Computed values

| compound | symmetry | functional | remark | calculated bandgap energy [eV] |
|---|---|---|---|---|
| monoclinic KPb5ScO12 | C2/m | HSE06 | - | 1.97 |
| triclinic TiSn4Ge3O12 | P-1 | DD-RSH-CAM with spin-orbit coupling | - | 3.51 |
| monoclinic Na2LaNdTe4 | Cm | r2SCAN | 4f levels left out | 1.30 |
| NaTaWSi4As2P6 | Pmma | HSE06 | - | 0.54 |
| Ra5Ag10HfGe4S20 | I222 | HSE06 | - | 1.72 |
| monoclinic HgV2O6 (mercury(II) metavanadate) | C2/m | r²SCAN+rVV10 | - | 2.13 |
| n = 3 Ruddlesden-Popper Ca4Ti3O10 | - | HSE06 | - | 4.03 |
| ScSeS | P21/c | HSE06 | - | 1.23 |